## the gas-phase reaction Hf(CH3O)(MeCp)2(CH3) + Si(OH)(NH2)3 → Hf(OSi(NH2)3)(CH3O)(MeCp)(CH3) + MeCpH, second reactant: a molecular model of a silanol on nitride; surface modeled: silicon nitride; MeCpH: 1-methylcyclopentadiene
PBE0-D3(BJ)//ωB97X-D3(BJ) results
remark: not checked against measurements
enthalpic barrier at 298 K from infinitely separated reactants along the singlet reaction path: 35.9 kJ/mol